According to vdW-DF-cx, AlAsGa₂S₂Te (No. 8) (remark: doubtful: it includes the strain energy of another functional's geometry) has a ΔE_mix vs. Cm Ga₂AlAsTe₃ and Cm Ga₂AlAsS₃ of 35.40 meV atom⁻¹.